Calculated properties

DFT-r2SCAN predicts that Y2Rh12P7 [P-3] has a mean Bader effective charge Q_B of Y of 1.81 e, a mean Bader effective charge Q_B of Rh of -0.19 e and a mean Bader effective charge Q_B of P of -0.19 e. DFT-r2SCAN predicts that Y3CoAl [C2/m] has a mean Bader effective charge Q_B of Y of 1.29 e, a mean Bader effective charge Q_B of Co of -2.04 e and a mean Bader effective charge Q_B of Al of -1.83 e.